DFT results

Crystal & Symmetry & System & Method & Remark & Result & observed \\
\hline
O1-LiTiS$_2$ & - & face: (0 0 1) & PET-OMat, on slabs that it relaxed and DFT didn't & - & weighted surface energy of the Wulff shape (slabs relaxed by MLIP only) 0.47 J/m²; Wulff area fraction of the predominant crystal form, from slabs optimized solely with a machine-learned interatomic potential 45 %; flatness of the Wulff construction from ML-relaxed slabs without DFT relaxation 1.05; Wulff shape elongation (slabs relaxed with an MLIP only) 1; sphericity of the equilibrium crystal shape (MLIP-only slab relaxation) 0.90; {001} facet fraction in the Wulff construction (MLIP-relaxed slabs, no DFT relaxation) 0.0 % & - \\
NbReO$_6$(001) slab & #4 & - & band alignment in G0W0 (on r2SCAN's bands) & - & quasiparticle ionisation energy (IE) from G_0W_0 8.58 eV; G0W0 electron affinity of the most stable surface 5.87 eV & - \\
30 nm film of Ga$_{25}$In$_{11}$N$_{36}$ doped with barium & - & - & VASP (PBE+U) & - & trap energy E$_T$ − E$_V$ 0.9954 eV; activation energy for electron capture 0.323 eV; common logarithm of the Shockley–Read–Hall recombination lifetime -6.06 s; IQE at 1000 A/cm² 63.5 % & - \\
CuAlI$_4$(100) slab & #82 & - & HSE06, with the vacuum from r2SCAN+rVV10 & - & HSE06-calculated ionization energy (IE) 6.63 eV; EA (HSE06) 2.79 eV & - \\
0.5-micron-thick AlGaAs$_2$ with 1E15/cm³ doping & - & - & PBE phonon scattering with HSE06-matched bands in an energy-diffusion equation & - & drift velocity of electrons at breakdown 0.541 10⁷ cm/s & - \\
alpha-Sr3(PO4)2 & R-3m & - & r²SCAN & - & E$_{form}$ -3.16 eV atom⁻¹ & formation enthalpy -4129 kJ/mol (298 K) \\
K2HoCl5 & Pnma & - & r2SCAN+rVV10 & 4f moments left out & magnetic moment 0.00 μB/atom & - \\
LiSc$_4$Ru$_3$ & #123 & - & r²SCAN & - & atomic volume 18.1 Å^3/atom & - \\
CaMgGa & #189 & - & r²SCAN & - & mass density 3.08 g cm⁻³; energy relative to the most stable decomposition products -16 meV/atom; E$_{coh}$ per atom 2.61 eV atom⁻¹; Fermi-level density of states 0.53 per eV per atom & - \\
Ba3La2Gd2O9 & R3 & interstitial O & r²SCAN & - & O binding energy (one added atom) 0.29 eV; partial atomic volume of a single added O atom 4.9 Å³; change in total magnetic moment of the cell on adding one O atom 0.00 μB & - \\
ThNi2Sn2 & P4/nmm & - & r²SCAN & - & E$_{form}$ -0.52 eV atom⁻¹ & - \\
L1_2-type compound Ir$_3$Ti at a richness in titanium of 0.5 & - & - & Quantum ESPRESSO (PBE, unrelaxed) & - & mean specific surface energy 2.74 J/m²; relative surface area of the dominant facets 56.7 %; workfunction spread 361 meV & - \\
Nb10Ni2Sn6O & P-62m & no spin & r²SCAN & - & mass density 8.73 g cm⁻³; E$_{coh}$ per atom 5.37 eV atom⁻¹; Fermi-level density of states 0.502 per eV per atom & - \\
Na$_2$CeO$_3$ & #12 & - & r2SCAN+rVV10 & - & calculated band gap E$_g$ 2.63 eV & - \\
KSn$_2$Cl$_5$ & #140 & - & r2SCAN+rVV10 & - & atomic volume 26.9 Å^3/atom & - \\
Zr2Sb & I4/mmm & - & r²SCAN & - & E$_{form}$ -0.74 eV atom⁻¹ & - \\